[optB88-vdW] Ru2CoAl3 (space group P4/mmm): lowest Γ-point phonon frequency excluding acoustic modes (imaginary reported as negative) = 124.6 cm^-1